Computed values

Compound & Case & Method & Remark & ⁷⁵As isotropic hfcc [MHz] & b(⁷⁵As) (anisotropic hf term, A∥ = a + 2b) [MHz] \\
\hline
ZB GaAs & defect pair of C on the As site and a vacant As site (C_As–Va_As), charge -1, spin 1/2, about C1 symmetry, nucleus: As with 4 Ga at 2.44 to 2.49 Å, 2.49 Å from the atom with the most spin & PBEsol on HSE06 geometries & this charge is never the stable one; the isotropic part lacks core polarization; in a test radical the isotropic part was over 25% off the all-electron value & 106 & 14.3 \\
hexagonal GaN & defect pair of As on the N site and Sc on the Ga site (As_N–Sc_Ga), charge +2, spin 1, about Cs symmetry, nucleus: As with 3 Ga at 2.39 to 2.41 Å and 1 Sc at 2.52 Å, part of the defect and with the most spin & HSE06 hybrid DFT & the isotropic part lacks core polarization; in a test radical the isotropic part was over 25% off the all-electron value & -44.1 & -86.7 \\